compound  space group  functional  remark  E − E(P6/mmm) [meV atom⁻¹]
Zn<sub>2</sub>Sc  No. 189  DFT (LDA)  doubtful: it includes the strain energy of another functional's geometry  11.38
SnV  No. 139  hybrid DFT (HSE06)  doubtful: it includes the strain energy of another functional's geometry  61.40